## KSe4S4 (space group I-4)
HSE06 results
remark: doubtful: the cell and its end members may not have kept one structure
KS8–KSe8 mixing energy (I-4m2 endmembers as reference): 22.65 meV atom⁻¹